Computed values

- am-InGaZnO4, O atom (neighbours Zn at 1.98 Å (which has 5 O), Zn at 2.09 Å (4 O), In at 2.14 Å (4 O), In at 2.36 Å (3 O); 3.03 Å from the defect) at an O vacancy holding one H (charge -1; as H on metal; the missing O was bonded to 2 In, 1 Ga and 1 Zn; nearest metals Zn at 1.6 Å, Ga at 2.2 Å, In at 2.4 Å, Ga at 3.1 Å and In at 3.3 Å): LAK ΔSCF on r²SCAN geometries (remark: not checked against measurements; a learned potential made the glass; metals trap two of the electrons, and in HSE06 such forms are almost never as stable as charge +1; without the cell's charged background, about 0.2 eV higher per unit of positive charge) O 1s core-level shift (CLS) from the mean O binding energy in the pristine film -0.27 eV